Q: What does r²SCAN give for Ga₅Rh₆Zn (Cmmm)?
A: The intraband plasma frequency is 4.82 eV, the r.m.s. Fermi speed is 8.66 ×10⁵ m/s, the ρλ is 20.7 ×10⁻¹⁶ Ω m², the minimum plasma frequency is 4.69 eV, the Drude plasma energy (maximum over directions) is 4.90 eV and the product of resistivity and electron mean free path along the most favourable axis is 18.9 ×10⁻¹⁶ Ω m².

Task: estimate the r2SCAN + SOC result for α-Be₃N₂.
Answer: SOC-induced split-off energy of the valence band 0.019 eV, valence-band spin splitting 0.00 meV, valence-band spin-splitting coefficient α 0.00 eV Å, CB spin splitting 0.00 meV and spin-splitting coefficient αCB 0.00 eV Å

Q: What does r²SCAN give for cubic Laves phase HfNi₂?
A: The rigidity modulus is 94.8 GPa, the elastic modulus is 245 GPa, the Poisson's ratio is 0.29, the crystal density is 12.2 g/cm^3, the bulk modulus B is 195 GPa and the AU is 0.03.

Q: What does r2SCAN+U give for LiPu4O12 (P-1)?
A: The average volume of lithium atoms by Bader partitioning is 3.6 Å³, the average volume of plutonium atoms by Bader partitioning is 15.2 Å³ and the average volume of oxygen atoms by Bader partitioning is 16.0 Å³.

Q: What does r2SCAN+rVV10 give for EuSn2I6 (R-3m)?
A: The effective density of states for holes at T = 300 K is 4.9e+20 cm⁻³, the energy offset ΔE to the next same-spin valence band is 0.00 eV and the energy distance to the opposite-spin VBM is 1.80 eV.

Task: estimate the r²SCAN result for Ba₃SrZn₈ (P3m1).
Answer: CIELAB lightness L* 81, CIELAB a* (+ red, − green) -2, color parameter b* 0.00 and chroma (C*ab) 2

Q: What does r²SCAN give for Ba7Sr5 (C2/m)?
A: The single-crystal elastic constant C44 is 2.5 GPa, the single-crystal elastic constant C55 is 10.2 GPa, the single-crystal elastic constant C66 is 9.7 GPa, the single-crystal elastic constant C15 is 0.0 GPa, the single-crystal elastic constant C25 is -0.4 GPa and the single-crystal elastic constant C35 is 0.0 GPa.

Q: What does r2SCAN+rVV10 give for Al2Te2IBr (Cm)?
A: The effective electron mass in the b direction is 0.15 m₀, the electron effective mass me* at 22° from c is 1.0 m₀ and the effective mass mn* for electrons 2° away from [101] is 6.7 m₀.

Q: What does r²SCAN give for B₂Ru₅SiY₂ (P4/mbm)?
A: The reflectance at a wavelength of 450 nm is 41 %, the reflectance at a wavelength of 550 nm is 40 %, the reflectance at a wavelength of 633 nm is 43 % and the reflectance at a wavelength of 650 nm is 44 %.

Task: estimate the r²SCAN result for La2ScIr4As3 (P-4m2).
Answer: Sc quadrupolar coupling constant CQ (absolute value) 3.14 MHz and highest NQR transition frequency for Sc 0.672 MHz

Q: What does r²SCAN give for AlNaP₂S₆ (Fdd2)?
A: The single-crystal elastic constant C44 is 21.3 GPa, the single-crystal elastic constant C55 is 7.1 GPa and the single-crystal elastic constant C66 is 17.6 GPa.

Task: estimate the r²SCAN result for AlAu₆Cu₂ (C2/m).
Answer: intraband plasma frequency 6.96 eV, r.m.s. Fermi speed 10.4 ×10⁵ m/s, ρλ 11.1 ×10⁻¹⁶ Ω m², minimum plasma frequency 5.86 eV, Drude plasma energy (maximum over directions) 7.68 eV and product of resistivity and electron mean free path along the most favourable axis 9.34 ×10⁻¹⁶ Ω m²

Q: What does r2SCAN+rVV10 give for GaSbSr₂Te₅ (Cmc2₁)?
A: The electron band mass is 0.20 m₀.

Task: estimate the r²SCAN result for Hf₂Pt₅Ru (Pbam).
Answer: real part of the dielectric function at 633 nm 13 and imaginary part of the dielectric function at 633 nm 23

Task: estimate the HSE06 result for FeIr₂ (P3̄m1).
Answer: calculated bandgap 0.0 eV

Task: estimate the r²SCAN result for Sr2AgSn6 (Amm2).
Answer: D(EF) with spin-orbit interaction 0.37 per eV per atom